DFT results

## clean Si(001)-2×1 with −3.0% in-plane biaxial strain, neutral Al atom on Si's site, periodic surface cell, 2.22 nm²
r2SCAN+rVV10 results
remark: includes a rearrangement of the surface
mean length of the Al atom's bonds to the host (in the second atomic layer): 2.46 Å
mean length of the Al atom's bonds to the host (in the third atomic layer (under a dimer row)): 2.62 Å
mean length of the Al atom's bonds to the host (in the fourth atomic layer (under a dimer row)): 2.44 Å

## protolytic cleavage of a ligand from TaBr5 by (CH3)2NNH2 yielding Ta(CH3N(CH3)NH)Br4 and HBr in the gas phase
transition-state theory with Eckart tunneling on r2SCAN-D4//ωB97X-D3(BJ) results
remark: the same calculation in ωB97M-V missed its lab check on rates; overstated, as the saddle lies below the reactants
log10 of the rate constant in cm³ molecule⁻¹ s⁻¹ (100 °C, high-pressure limit): -15.0
log10 of the rate constant in cm³ molecule⁻¹ s⁻¹ (200 °C, high-pressure limit): -15.1
log10 of the rate constant in cm³ molecule⁻¹ s⁻¹ (300 °C, high-pressure limit): -15.1
log10 of the rate constant in cm³ molecule⁻¹ s⁻¹ (400 °C, high-pressure limit): -15.1

## amorphous HfO2 with 6.7 F per nm², C atom (bonded to 3 F and C; one of 2 alike) of intact adsorbed hexafluoroacetylacetone (enol), coverage 0.84 per nm²
r2SCAN ΔSCF on r2SCAN+rVV10 geometries results
remark: its lab check passed, but had no case like this; one small patch, and a learned potential made the glass; the surface is metastable, as it has a lower form; a bond of the surface opens
core-level C 1s binding energy (from the vacuum level of the adsorbate-free surface, calibrated to one measured line): 297.56 eV

## single Nb-for-Pd substitution in the uppermost atomic plane of Pd(111)
r2SCAN+rVV10 on rescaled rev-vdW-DF2 geometries results
remark: the same calculation in rev-vdW-DF2 missed its lab check on pure metals
substitution energy (Nb taken from solid Nb, Pd returned to solid Pd): -2.18 eV
segregation energy (from the like site 4.5 Å deep, negative if this site is favored): 0.80 eV

## amorphous Si3N4 with 4.3 NH2 and 4.3 NH per nm², etch step (*N)2(*NH)Si(NH2) + HF(g) + HF(g) → (*N)2SiF(NH2)···*NH2 + HF(g) (HF adding across the Si-N back bond (to *NH), with a second HF as the proton's relay), at the Si that starts bonded to N at 1.71, N at 1.71, N at 1.81 and N at 1.85 Å, 1.16 nm² cell
rev-vdW-DF2//r2SCAN+rVV10 results
remark: r2SCAN+rVV10 missed its lab check on barriers; a higher saddle may lie on the way; a proton is already shared or passed in the adsorbed state; its edge-sharing tetrahedra may be unusually reactive; one patch of a glass that a learned potential made; one site of one small amorphous model; other bonds change too; the saddle covers only a later part of the step; the surface is metastable, as it has a lower form
activation barrier (from the adsorbed state): 1.13 eV

## amorphous Ga-Zn oxide (Ga:Zn = 5:1), Ga atom (bonded to 4 O; 3.44 Å from the defect) at interstitial H (charge +1; as a hydroxyl; nearest metals Ga at 2.4 Å, Ga at 2.5 Å, Ga at 2.7 Å, Ga at 3.1 Å and Ga at 3.4 Å)
r2SCAN results
remark: such values missed their lab check; a learned potential made the glass; includes a lasting rearrangement of the glass
quadrupole coupling C_Q of ⁷¹Ga: 7.9 MHz
field-gradient asymmetry η: 0.73

## MgO (Fm-3m), Co on Mg's site, net spin 3 μB at charge 0 and 2 μB at charge -1
HISS results
mass-weighted displacement ΔQ between the charge states (0/-1): 1.15 amu^½ Å
largest displacement of an atom between the charge states (0/-1): 0.09 Å

## reaction Co(acac)3* → Co(CH3C(O)CHC(CH2)O)(acac)2* + H* on Co/Si-terminated CoSi(100) precovered with 1.3 acac per nm², 1.56 nm² cell, acac: acetylacetonate
harmonic transition-state theory on RPBE//rev-vdW-DF2 results
remark: may be too fast, as any rise to the separated fragments isn't counted; the reactant is unbound in this method, so this means little
log10 of the forward rate constant in s⁻¹ (200 °C): -25.0
log10 of the forward rate constant in s⁻¹ (300 °C): -19.1
log10 of the forward rate constant in s⁻¹ (400 °C): -14.9